DFT results

| Compound | Space group | Case | Functional | Remark | Result |
|---|---|---|---|---|---|
| amorphous InGaZnO4 (cooled at 270 K/ps) | - | In atom (bonded to 6 O at 2.10 to 2.56 Å), defect-free, quenched sample 1 | r²SCAN with semicore states | such values missed their lab check, which had only other elements; a learned potential made the glass | ¹¹⁵In quadrupolar coupling constant C_Q 201 MHz |
| diamond cubic Si | - | Cu on a lattice site (Cu$_\text{Si}$), charge +1, spin 1, about C3v symmetry, nucleus: Cu with 4 Si at 2.35 to 2.42 Å, part of the defect and with the most spin | r²SCAN on HSE06 geometries | the ground state is unsure | net spin within the atom's Voronoi cell 0.339 electrons |
| amorphous In-Ga mixed oxide with a molar In-to-Ga ratio of 2:1 | - | O atom (bonded to 2 In and 1 Ga; 3.79 Å from the defect) at interstitial H (charge -1; as a hydroxyl; nearest metals Ga at 2.4 Å, In at 2.7 Å, In at 2.8 Å, In at 2.8 Å and In at 3.2 Å) | DFT-r2SCAN | not checked against measurements; a learned potential made the glass; it may ionize in a larger cell; metals trap two of the electrons, and in HSE06 such forms are almost never as stable as charge +1; without the cell's charged background, about 0.2 eV higher per unit of positive charge; with the core hole its sign may differ | initial-state O 1s binding energy relative to the average for oxygen in the defect-free film -0.09 eV; O 1s BE shift (initial state only, same atom, defective minus pristine) 0.09 eV |
| alpha-Si$_3$N$_4$ | - | Pd interstitial defect (Pd$_\text{i}$) | DFT-r2SCAN | - | Q$_{Bader}$(Pd), q = +1 0.45 e; Q$_{Bader}$(Pd), q = 0 0.01 e; Q$_{Bader}$(Pd), q = -2 -0.77 e; Q$_{Bader}$(Pd), q = -4 -0.79 e |
| P21/c-phase ZrO$_2$ with 12.5% Ge on cation sites, the dopants filling adjacent cation planes in turn, with the plane normal along the polar phase's b axis | - | Zr$_{28}$Ge$_4$O$_{64}$ cell at its equilibrium lattice parameters | DFT-r2SCAN | not checked against measurements; the monoclinic phase is strongly distorted | mean electronic dielectric constant 4.76 |
| single P_Si defect 4.4 Å beneath the Si-terminated (111) surface of C54-TiSi$_2$ | - | unit cell with a < b < c | rev-vdW-DF2 | the clean surface is partly reconstructed | h_P above the clean-surface top atomic plane -4.38 Å; off-site relaxation distance of phosphorus 0.03 Å; shortest P–Si distance 2.46 Å; shortest P–Ti distance 2.50 Å; atoms-in-molecules (AIM) charge of phosphorus -1.07 e; greatest distance moved by a host atom 0.07 Å |
| O site occupied by C in a stack of amorphous SiO$_2$ between two Ru(0001) contacts with an extra 1.1 O per nm² | - | 2-fold Si-coordinated site in a-SiO$_2$, 9.2 Å from the electrode's outermost plane at interface 1, 10.5×10¹³ cm⁻² | DFT-r2SCAN | one site in one model | defect charge state q at the Fermi level of the electrode 0.00 e; number of electrons donated to the metal gate by the defect, Bader partitioning -0.03; Bader effective charge of the C atom (negative = electrons gained) -1.57 e; C–O bond length, the shortest bond of the C atom 1.51 Å |
| the gas-phase dissociative electron attachment e⁻ + SbOF → SbO⁻ + F | - | - | CCSD(T)//ωB97X-D3(BJ) | not checked against measurements | thermochemical threshold E$_{th}$(0 K) 3.24 eV |
| amorphous InGaZnO_x (In/Ga/Zn molar ratio 1/1/4) | - | O atom (bonded to 2 Ga and 1 Zn at 1.83 to 1.96 Å), defect-free, melt-quenched sample 2 | DFT-r2SCAN | such values missed their lab check; a learned potential made the glass | C_Q(¹⁷O) 4.89 MHz; EFG asymmetry parameter η 0.31 |
| a-SiO$_2$ with an OH site density of 4.1 sites/nm² | - | reaction [C2H3O2]* + MoCl5 → Cl* + [C2H3O2]MoCl4 at a full inhibitor layer of acetic acid (bound by AcOH + OH* → C2H3O2* + H2O; 3.4 per nm²), 1.45 nm² of surface per supercell | rev-vdW-DF2//r²SCAN+rVV10 | not checked against measurements; from a constrained structure, not a true saddle; one patch of a glass that a learned potential made; the slab has a lower form | E$_{TS}$ − E(separated reactants) 0.78 eV; activation barrier relative to the adsorbed state 1.78 eV |
| polar orthorhombic HfO$_2$ | Pca2$_1$ | Si interstitial defect (Si$_\text{i}$) | DFT-HSE06 | a lower state may be missing; the guest may have taken a host atom's site; this method missed its lab check | minimum stable charge q$_{min}$ -4 e |
| ZrO$_2$ (Pca2₁) doped with Ge at 6.25% of the cation sublattice | - | (001) epitaxial film, biaxial strain of -2%, alloy modelled by one Zr$_{30}$Ge$_2$O$_{64}$ SQS, spatially uniform switching where the spacer layers turn polar and the polar layers turn into spacers | DFT (LDA) | the same calculation in r2SCAN+rVV10 missed its lab check; real films switch at far lower fields | intrinsic coercive field for forward switching, from the steepest slope of the energy path 7.8 MV/cm; intrinsic coercive field for backward switching, from the steepest slope of the energy path 7.8 MV/cm |
| anatase TiO$_2$ supercell of 16 formula units with 1 Ca and 2 Ta substituting for Ti | - | minimum-energy configuration among those examined, symmetry P1, at zero applied stress, ideal anatase axes ordered a ≤ b | DFT (LDA) | the same calculation in PBEsol on the r2SCAN+rVV10 structure missed its lab check | clamped-ion permittivity ε$_∞$,a 6.43; electronic dielectric constant ε$_∞$ along b 6.39; ε$_∞$ along c 5.83 |
| clean (111) surface of iridium | - | C atom (bonded to 3 H and C; one of 2 alike) of intact adsorbed iPrOH, at a coverage of 0.98/nm² | r²SCAN ΔSCF on r²SCAN+rVV10 geometries | not checked against measurements | core-level C 1s binding-energy shift (relative to C bonded to 3 H and C in gaseous iPrOH, after adding the adsorbate-free surface's work function) -0.63 eV; initial-state part of the C 1s shift (relative to C bonded to 3 H and C in gaseous iPrOH, after adding the adsorbate-free surface's work function) 1.39 eV; final-state (screening) part of the C 1s shift (relative to C bonded to 3 H and C in gaseous iPrOH, after adding the adsorbate-free surface's work function) -2.02 eV |
| clean Si0.25Ge0.75(001)-2×1 | - | band of the Si-H stretch of SiH bonded to two Ge and Si (one mode per cell) at the reacting site after the step SiH4(g) → SiH3* + H* (at the two atoms of one dimer (bare Si and bare Si)), computational cell 2.5 nm² in area | r²SCAN+rVV10 | not checked against measurements; this method's intensities are noisy on Si and Ge, and weak ones by twofold or more; the product may have lower forms | IR intensity per cell with the field normal to the surface 11 km/mol |
| amorphous AlOF model | - | ligand transfer F* + TiCl4 → Cl* + TiFCl3, which hands Cl to a top Al atom (originally bonded to 4 F and 2 O), periodic surface cell, 1.39 nm² in area | r²SCAN+rVV10 | not checked against measurements; one site of one small amorphous model; the product has a lower form; the starting site has a lower form | overall reaction energy, separated reactants to separated products 1.15 eV; ΔE$_{des}$ of the gaseous product 1.72 eV |
| isolated system of one neutral magnesium atom and one neutral technetium atom | - | pair energy minus the sum of the isolated-atom energies, lowest state found | scalar-relativistic PBE0 | not checked against measurements | interaction potential at an internuclear distance of 1.8 Å 3.118 eV; interaction potential at an internuclear distance of 2 Å 1.075 eV; interaction potential at an internuclear distance of 2.2 Å 0.233 eV; interaction potential at an internuclear distance of 2.4 Å -0.403 eV |
| 3C-SiC | F-43m | Cu on Si's site | r²SCAN with HSE06 band edges | less sure for a partly filled d or f shell; this method missed its lab check | acceptor level (0/-) above E$_v$ 1.59 eV; acceptor level (0/-) below E$_c$ 0.64 eV |
| the reaction C2H5* → CH3CH* + H* on Al/Sc-terminated Al3Sc(111) | - | - | harmonic transition-state theory on r²SCAN+rVV10//rev-vdW-DF2 | the same calculation in rev-vdW-DF2 missed its lab check on barriers | log10 of the rate constant of the forward reaction in s⁻¹ at 200 °C 4.4; log10 of the rate constant of the forward reaction in s⁻¹ at 300 °C 5.9; log10 of the rate constant of the forward reaction in s⁻¹ at 400 °C 7.0; log10 of the reverse rate constant in s⁻¹ at 300 °C, per site at unit coverages 1.6 |
| gas-phase dissociative electron attachment e⁻ + Ti(NMe2)2(OH) → Ti(NMe2)2 + OH⁻ | - | - | B2GP-PLYP-D3(BJ)//ωB97X-D3(BJ) | not checked against measurements | thermochemical threshold E$_{th}$(0 K) 3.57 eV |
| amorphous In-Ga-Zn oxide (In:Ga:Zn = 10:1:1) | - | defect-free, quenched sample 3 | HSE06 ΔSCF on r²SCAN geometries | such values missed their lab check; a learned potential made the glass | Δ(ΔBE) vs. crystalline In$_2$O$_3$ (mean O 1s BE minus mean In 3d BE) -0.08 eV; shift in mean XPS binding energy difference (O 1s − Ga 2p), referenced to crystalline β-phase Ga$_2$O$_3$ -0.32 eV; Δ(ΔBE) vs. crystalline ZnO (mean O 1s BE minus mean Zn 2p BE) -0.29 eV |
| an isolated pair of neutral F and Ta atoms | - | lowest electronic state found, classical scattering by the repulsive part of the potential, by centre-of-mass energy | scalar-relativistic r²SCAN | not checked against measurements | transport cross section at 100 eV 2.89 Å²; transport cross section at 300 eV 1.81 Å²; transport cross section at 1000 eV 0.963 Å²; transport cross section at 3000 eV 0.475 Å² |
| Σ3 (112)[1$\bar{1}$0] symmetric tilt CSL boundary in CsCl-type IrAl with Al substituted by Si | - | solute coverage of one atom per 0.88 nm² | RPBE | not checked against measurements | segregation energy at the most stable site, relative to a substitutional site in bulk IrAl (negative = favorable segregation) -0.46 eV |
| Mn substitution at W paired with a neighbouring H adatom, free-standing 2D 2H-WS$_2$ | - | - | r²SCAN+rVV10 | not checked against measurements | pairing energy (> 0 is attractive) for neutral pair from neutral constituents 1.60 eV |